Compound  Case  Functional  Remark  Energy of reaction per attached molecule starting from the unfunctionalised substrate and the gas (negative if downhill) [eV]  Areal reaction energy ΔE/A (uncoated surface and gas as reference, ΔE < 0 favorable) [eV/nm²]  Work function of the surface without the monolayer [eV]
bare Cu(111)  ordered monolayer of the carboxylic acid C11H5F17O2 (R-COOH → RCOO* + ½ H2, R = 1H,1H,2H,2H-perfluorodecyl), 3.04 molecules per nm², 1 per cell  rev-vdW-DF2  not checked against measurements  -1.20  -3.7  5.06